r2SCAN, against HSE06's band edges run on Cu3In2GaSe6 (C2), Cr on Cu's site finished: depth of the donor charge transition level from the CBM = 0.25 eV, deepest defect energy level (above the VBM or below the CBM, whichever is closer) = 0.25 eV, defect PL peak position = 0.64 eV, classical energy barrier to non-radiative capture at the defect = 1.58 eV
r2SCAN, against HSE06's band edges run on ordered Cd0.5Zn0.5SiP2 (I-4), S at an interstitial site (S_i) finished: depth of the donor charge transition level from the CBM = 1.62 eV, deepest defect energy level (above the VBM or below the CBM, whichever is closer) = 0.51 eV
a hydrogen-like model (on r2SCAN's band mass) run on Sn3GeO8 (Immm), interstitial As (remark: a hydrogen-like estimate) finished: depth of the donor charge transition level from the CBM = 0.02 eV
r2SCAN, against HSE06's band edges run on Lu2O4 (C2/m), Li at an interstitial site (Li_i) finished: depth of the donor charge transition level from the CBM = 3.77 eV, acceptor CTL w.r.t. VBM = 2.61 eV, deepest defect energy level (above the VBM or below the CBM, whichever is closer) = 2.66 eV
r2SCAN, against HSE06's band edges run on tungsten trioxide (Pbcm), substitutional Sb impurity at the W site (SbW) finished: depth of the donor charge transition level from the CBM = 2.03 eV, acceptor CTL w.r.t. VBM = 0.87 eV, deepest defect energy level (above the VBM or below the CBM, whichever is closer) = 0.87 eV, defect PL peak position = 0.95 eV, classical energy barrier to non-radiative capture at the defect = 0.20 eV
a hydrogen-like model (on r2SCAN+rVV10's band mass) run on CdHg2Te3 (Cc), Zn at an interstitial site (Zn_i) (remark: a hydrogen-like estimate) finished: depth of the donor charge transition level from the CBM = 0.00 eV, deepest defect energy level (above the VBM or below the CBM, whichever is closer) = 0.01 eV
r2SCAN, against HSE06's band edges run on ordered MgGeAs1.5P0.5 (C2), H at an interstitial site (H_i) finished: depth of the donor charge transition level from the CBM = 0.62 eV, deepest defect energy level (above the VBM or below the CBM, whichever is closer) = 0.62 eV, acceptor CTL w.r.t. VBM = 1.15 eV, formation energy of interstitial H⁺ with the Fermi level at the valence band maximum = 0.68 eV
a hydrogen-like model (on r2SCAN+rVV10's band mass) run on InSiTe3 (P-31m), Mg at an interstitial site (Mg_i) (remark: a hydrogen-like estimate) finished: depth of the donor charge transition level from the CBM = 0.02 eV, deepest defect energy level (above the VBM or below the CBM, whichever is closer) = 0.06 eV
r2SCAN, against HSE06's band edges run on Hf3O3N2 (Cmcm), Sc on Hf's site finished: depth of the donor charge transition level from the CBM = 3.96 eV, deepest defect energy level (above the VBM or below the CBM, whichever is closer) = 0.62 eV, acceptor CTL w.r.t. VBM = 0.62 eV
r2SCAN, against HSE06's band edges run on Bi2Mg4O9 (P-3c1), Zr on Bi's site finished: depth of the donor charge transition level from the CBM = 1.78 eV, acceptor CTL w.r.t. VBM = 1.11 eV, deepest defect energy level (above the VBM or below the CBM, whichever is closer) = 1.11 eV
r2SCAN, against HSE06's band edges run on ScLa3O6 (R-3), Ni at an interstitial site (Ni_i) finished: depth of the donor charge transition level from the CBM = 2.56 eV, acceptor CTL w.r.t. VBM = 4.79 eV, deepest defect energy level (above the VBM or below the CBM, whichever is closer) = 2.56 eV
r2SCAN+rVV10, against HSE06's band edges run on SiSeS (P21/c), Na at an interstitial site (Na_i) finished: depth of the donor charge transition level from the CBM = 0.94 eV, deepest defect energy level (above the VBM or below the CBM, whichever is closer) = 0.94 eV